DD-PBE0 on HSE06 geometries gives interstitial C next to interstitial C in diamond cubic Si in Fd-3m (charge -1, spin 1/2, about Cs symmetry, nucleus: Si with 1 C at 1.79 Å and 3 Si at 2.33 to 2.38 Å, 1.79 Å from the atom with the most spin) (remark: the isotropic part lacks core polarization) an isotropic ²⁹Si hyperfine coupling a of 24.5 MHz and an axial ²⁹Si hyperfine coupling b (A∥ = a + 2b) of 0.78 MHz.